An ordered monolayer of the aminosilane C6H17NSi (O-H* + R-SiMe2(NMe2) → O-SiMe2R* + HNMe2, R = ethyl) on 4H-SiC(0001), with one OH on each top Si atom (grafting density 3.05 molecules/nm², 1 per simulation cell) was studied in rev-vdW-DF2 (remark: on the hexagonally stacked one of this polytype's two terraces), where its avg. no. of bonds to substrate equals 1 per molecule and its adsorbate–substrate bond distance r(Si–O) equals 1.68 Å.